{"formula": "ZrO2 (Pca2₁) doped with C at 6.25% of the cation sublattice", "case": "fully relaxed, one Zr30C2O64 special quasirandom structure (SQS), single-domain, x_1 along the long axis and x_3 along P, with P referenced to fluorite", "xc": "r2SCAN+rVV10", "remark": "not checked against measurements", "elastic constant C44 [GPa]": 74, "elastic constant C55 [GPa]": 72, "elastic constant C66 [GPa]": 102}